DFT results

Nb4W2Mo3 in P-3m1, no. 164 by mBEEF (remark: doubtful: it includes the strain energy of another functional's geometry) -> formation energy -0.10 eV/atom
KLi2LaI6 in R3, no. 146 by PBEsol (remark: doubtful) -> mh* (harmonic average over directions) 1.021 m₀
HfW2 in P63/mmc by r2SCAN -> B0 230 GPa
UCuGa in P-62m, no. 189 by GAM (remark: doubtful: it relaxed to a cell whose proportions differ from the given one's by over 8%) -> density of states within about 0.2 eV of the Fermi energy 1.585 states/eV per atom, spin polarisation near the Fermi level 66.14 %, highest spin moment of any atom 2.685 μB